First-principles data

SiO2(101) (α-cristobalite, 4.9 single silanols/nm²), band of the rock of NH2 bonded to Mo (one mode per cell) at the reacting site after the step O-MoCl4* + NH3 → O-MoCl3(NH2)* + HCl (earlier: MoCl5 binds at O-H and loses Cl as HCl), cell area 1.6 nm²; PBEsol (remark: such values missed their lab check in r2SCAN+rVV10; the product may have lower forms); harmonic frequency: 723 1/cm
amorphous HfO2 with a surface fluorine concentration of 6.7 at./nm², band of the antisymmetric Hf-O stretch of O bonded to three Hf (mixed with the Hf-F stretch of F bonded to Hf; skeletal bend at Hf bonded to F and five O; one mode per cell), cell area 1.2 nm²; r2SCAN+rVV10 (remark: such values missed their lab check in r2SCAN+rVV10; one small patch, and a learned potential made the glass); harmonic frequency: 693 1/cm
β-Si3N4(0001) with 6.0 NH2 and 6.0 NH per nm², band of the antisymmetric N-H stretch of weakly hydrogen-bonded NH2 bonded to Si (one mode per cell) at the reacting site after the step N-H* + HfCp(NMe2)3 → N-Hf(C5H5)(NMe2)2* + HNMe2, 1.5 nm² cell; rev-vdW-DF2 (remark: such values missed their lab check in r2SCAN+rVV10; the product may have lower forms); harmonic frequency: 3490 1/cm
diamond cubic elemental silicon, pair made of substitutional aluminum and the oxygen interstitial, charge +1, C2v symmetry, local vibrational mode: the 2nd highest of 3, an asymmetric Si-Al-Si stretch; r2SCAN; harmonic vibrational frequency: 547 1/cm; harmonic wavenumber for a supercell of 64 lattice sites with single-k-point sampling: 549 1/cm
α-Al2O3 [R-3c], N on O's site, charge +3, C1 symmetry, local vibrational mode: the only one; PBEsol at r2SCAN's lattice (remark: its lab check passed, but had no case like this; the structure may be metastable in r2SCAN; may lie within the host's longitudinal optical band); harmonic vibrational frequency: 886 1/cm